DFT results

HSE06 run on Ca2TiPt3Si4 (space group C222), Pt-site Co (CoPt) (4-fold site), site fraction 1/9 finished: DOS within ~0.4 eV of E_F = 0.406 states/eV per atom
r2SCAN run on SiC (space group P3m1), Si-site Co (CoSi) (site 4 of 5), site fraction 1/20 finished: lattice parameter a = 3.082 angstrom, lattice constant c = 12.60 angstrom, average nearest-neighbor distance at the 4-coordinate dopant site = 1.927 angstrom, ΔV_atom/V_atom = 0.264 %
PBEsol run on Hf3WPd4Si4 (space group Pm) finished: ΔE_f = -0.83 eV/atom
HSE06 run on V2NbTa2C5 (space group I4/mmm), (110)-oriented surface, t_film = 6.5 Å finished: calculated E_gap = 0.00 eV